Gd2Si2O7 (P21/c), at 300 K | r2SCAN meta-GGA | frequency below which phonons contribute 50% of κ$_{L}$ in 100 nm grains: 62 1/cm | frequency below which phonons contribute 90% of κ$_{L}$ in 100 nm grains: 229 1/cm